Calculated properties

Task: estimate the ωB97X-D3(BJ) result for the gas-phase silylation WH2Cp2 + Si2Cl6 → WH(SiCl3)Cp2 + SiHCl3.
Answer: W-H distance (reacting bond in the first reactant) 1.70 Å, W-H Mayer bond order (reacting bond in the first reactant) 0.90, Hirshfeld charge on the W in the first reactant 0.17 e, Si-Si distance (reacting bond in the second reactant) 2.31 Å, Si-Si Mayer bond order (reacting bond in the second reactant) 0.90 and Hirshfeld charge on the Si at the reaction site in the second reactant 0.24 e